Calculated properties

[MACE-MPA-0 (machine-learned potential)] Cd5ZnMgO7 [Cm]: ΔHf = -1.42 eV/atom